Computed values

compound; system; theory; remark; result
a-In-Ga-O (cation ratio In:Ga = 1:2); "Ga atom (bonded to 5 O; 3.66 Å from the defect) at an O vacancy (charge +2; the missing O was bonded to 2 In and 2 Ga; nearest metals In at 2.1 Å, Ga at 2.4 Å, Ga at 2.5 Å, In at 2.5 Å and Ga at 3.6 Å)"; r²SCAN; "such values missed their lab check; a learned potential made the glass"; "quadrupole coupling C_Q of ⁷¹Ga 13.0 MHz; field-gradient asymmetry η 0.55"
amorphous In-Ga-Zn-O (In:Ga:Zn = 2:2:1); "Ga atom (bonded to 5 O; 3.16 Å from the defect) at interstitial H (charge +1; as a hydroxyl; nearest metals Ga at 2.4 Å, Ga at 2.4 Å, In at 2.9 Å, In at 3.1 Å and Ga at 3.1 Å)"; r²SCAN; "such values missed their lab check; a learned potential made the glass"; "quadrupole coupling C_Q of ⁷¹Ga 8.9 MHz; field-gradient asymmetry η 0.27"
amorphous InGaZnO4 (cooled at 270 K/ps); Ga atom (bonded to 4 O at 1.80 to 1.91 Å), defect-free, quenched sample 4; HSE06 on r2SCAN geometries; "such values missed their lab check; a learned potential made the glass"; quadrupole coupling C_Q of ⁷¹Ga 22.1 MHz
amorphous Ga2O3; Ga atom (bonded to 5 O at 1.83 to 2.05 Å), defect-free, quenched sample 4; r2SCAN with semicore states; "such values missed their lab check; a learned potential made the glass"; quadrupole coupling C_Q of ⁷¹Ga 10.8 MHz
amorphous In-Ga-Zn-O (In:Ga:Zn = 2:1:1); "Ga atom (bonded to 4 O; 3.13 Å from the defect) at interstitial H (charge +1; as a hydroxyl; nearest metals In at 2.6 Å, In at 2.8 Å, Ga at 2.8 Å, In at 2.9 Å and Ga at 3.1 Å)"; HSE06 on r2SCAN geometries; "such values missed their lab check; a learned potential made the glass"; quadrupole coupling C_Q of ⁷¹Ga 19.2 MHz
amorphous In-Ga oxide (In:Ga = 1:1); "Ga atom (bonded to 4 O; 3.36 Å from the defect) at an O vacancy (charge +2; the missing O was bonded to 2 In and 1 Ga; nearest metals In at 2.2 Å, In at 2.4 Å, Ga at 2.8 Å, Ga at 3.1 Å and Ga at 3.4 Å)"; r²SCAN; "such values missed their lab check; a learned potential made the glass; includes a lasting rearrangement of the glass"; "quadrupole coupling C_Q of ⁷¹Ga 20.0 MHz; field-gradient asymmetry η 0.42"
amorphous In-Ga-Zn-O (In:Ga:Zn = 1:3:2); "Ga atom (bonded to 4 O; 3.29 Å from the defect) at an O vacancy holding one H (charge -1; as H on metal; the missing O was bonded to 2 In and 1 Ga; nearest metals Ga at 1.8 Å, In at 1.8 Å, In at 2.0 Å, Ga at 3.2 Å and Ga at 3.2 Å)"; HSE06 on r2SCAN geometries; "such values missed their lab check; a learned potential made the glass; it may ionize in a larger cell; metals trap two of the electrons, and in HSE06 such forms are almost never as stable as charge +1"; quadrupole coupling C_Q of ⁷¹Ga 23.4 MHz
amorphous In-Ga-Zn oxide (In:Ga:Zn = 1:1:2); "Ga atom (with a share of the trapped electrons; neighbours O at 1.87, 1.90 and 1.93 Å; nearest metal Zn at 2.53 Å; 1.55 Å from the defect) at an O vacancy (charge 0; the missing O was bonded to 1 Ga and 2 Zn; nearest metals Ga at 1.5 Å, Zn at 1.6 Å, Zn at 1.7 Å, Zn at 3.2 Å and Ga at 3.3 Å)"; LAK on r2SCAN geometries; "such values missed their lab check; a learned potential made the glass"; "quadrupole coupling C_Q of ⁷¹Ga -7.6 MHz; field-gradient asymmetry η 0.40"